Calculated properties

gaseous Hf(OMe)3(OiPr) by PBE0-D3(BJ) -> Hf-O bond length (central atom to ligand) 1.916 Å, IAO charge on the central Hf 1.57 e, net Bader charge on the Hf center 2.69 e
the second intermediate in the aqueous cleavage of the Hf-O bond of HfF3-OSi(OH)3 (a cluster model of a silicate of Hf) by HF2⁻, 3 further explicit waters, etchant at 1 mol/L, a path on which the metal first binds the new group; at this point: with the bond whole and a new group other than water on the metal by B3LYP-D4/C-PCM -> distance between the central Hf and the leaving O 2.264 Å
transition state in the aqueous cleavage of the Hf-O bond of Hf(OH)3-OHf(OH)3 (a cluster model of HfO2) by water, 3 further explicit waters, in pure water, hydrolysis; at this point: Hf-O breaks by B3LYP-D4/C-PCM -> distance between the central Hf and the leaving O 3.075 Å, magnitude of the unstable-mode frequency 92 1/cm
the first transition state in the aqueous cleavage of the Hf-O bond of Hf(OH)2F-OHf(OH)3 (a cluster model of HfO2) by H3PO4, 3 further explicit waters, etchant at 1 mol/L, a path on which the metal first binds the new group; at this point: Hf-O forms by B3LYP-D4/C-PCM -> distance between the central Hf and the leaving O 2.194 Å, magnitude of the unstable-mode frequency 75 1/cm, Hf···O distance for the bond being formed 2.898 Å, angle between the forming bond and the leaving-group bond 59 degrees
fifth transition state in the aqueous cleavage of the Hf-O bond of Hf(OH)3-OHf(OH)3 (a cluster model of HfO2) by H2O2 (keeping its O-O bond), 3 further explicit waters, etchant at 1 mol/L, a path on which the metal first binds the new group; at this point: Hf-O breaks by B3LYP-D4/C-PCM -> distance between the central Hf and the leaving O 2.907 Å, magnitude of the unstable-mode frequency 114 1/cm
the second transition state in the aqueous cleavage of the Hf-O bond of Hf(OH)3-OHf(OH)3 (a cluster model of HfO2) by HF2⁻, 2 further explicit waters, etchant at 1 mol/L, a path on which the metal first binds the new group; at this point: H transfer by B3LYP-D4/C-PCM -> distance between the central Hf and the leaving O 2.148 Å, magnitude of the unstable-mode frequency 226 1/cm
the intermediate in the aqueous cleavage of the Hf-O bond of Hf(OH)3-OHf(OH)3 (a cluster model of HfO2) by HCl, 3 further explicit waters, etchant at 1 mol/L, its parts already together, a path on which the metal first binds the new group; at this point: with the bond whole and a new group other than water on the metal by B3LYP-D4/C-PCM -> distance between the central Hf and the leaving O 2.197 Å, new-bond length d(Hf–Cl) 2.579 Å, angle subtended at the central atom by the added group and the leaving group 84 degrees